DFT results

MnVO₄ (C2/c), element: Li | the filling of voids (r2SCAN+U), in part estimated by learned potentials | energy above competing phases after full Li insertion: -4 meV/atom